According to TASK, V_O defect in the interface region of a-SiO2 on a-InGaZnO4, interface model 2 (3.4 Å into the amorphous InGaZnO4 from interface 2) (remark: one site in one model; shallow levels aren't counted; includes a wider rearrangement of the stack; a lower structure may be missing) has a preferred charge state for a Fermi level at the valence band top of amorphous InGaZnO4 of 2 e and a thermodynamically stable charge state for EF at the a-InGaZnO4 CBM of 0.00 e.